Calculated properties

At the r2SCAN+rVV10 level, the band of the Hf-O stretch of OH bonded to Hf (mixed with the bend of OH bonded to Hf; the lower in wavenumber of 2 such; 2 modes per cell) at the reacting site before the step Hf-O-H* + ZrCl4 → Hf-O-ZrCl3* + HCl (earlier: HfCl4 binds at O-H and loses Cl as HCl, then H2O replaces the grafted group's Cl with OH, releasing HCl (three times)) on (101) surface of α-cristobalite SiO₂ with 4.9 Q³ silanols/nm² (slab model with a cell area of 1.6 nm²) (remark: not checked against measurements) shows an out-of-plane IR intensity per cell of 13 km/mol. According to r2SCAN+rVV10, the band of the umbrella of CH3 bonded to C (2 modes per cell) at the reacting site after the step Si-H* + Hf(MeCp)2Me(OMe) → Si-Hf(MeCp)2(OMe)* + CH4 on H/Si(100)-(2×1) at 1 ML coverage (one H on each dimerized Si) (slab model with a cell area of 1.2 nm²) (remark: not checked against measurements; the product may have lower forms) has an out-of-plane IR intensity per cell of 0.9 km/mol. According to DFT-PBEsol, the band of the N-H stretch of hydrogen-bonded NH bonded to two Si (one mode per cell) at the reacting site before the step N-H* + Hf(NMe2)4 → N-Hf(NMe2)3* + HNMe2 on amorphous Si₃N₄ surface carrying 4.3 × 10¹⁴ NH₂/cm² and 4.3 × 10¹⁴ NH/cm² (slab model with a cell area of 1.2 nm²) (remark: not checked against measurements; one small patch, and a learned potential made the glass; rough, from few k-points) has an IR intensity per cell summed over both in-plane directions of 770 km/mol. At the r2SCAN+rVV10 level, the band of the antisymmetric Hf-O stretch of O bonded to three Hf (mixed with the skeletal bend at Hf bonded to Cl and four O; Hf-O stretch of O bonded to two Hf; the 2nd highest in wavenumber of 3 such; one mode per cell) at the reacting site after the step O-H* + (O)2HfCl2* → (O)3HfCl* + HCl (earlier: HfCl4 binds at O-H and loses Cl as HCl, then the grafted group loses Cl as HCl to another O-H; one surface proton had also moved) on hydroxylated monoclinic HfO2(001), with 7.6 bridging OH per nm² (1.1 nm² cell) (remark: not checked against measurements; the product may have lower forms; less sure, as it couples to atoms that were held) shows an out-of-plane IR intensity per cell of 1.0 km/mol.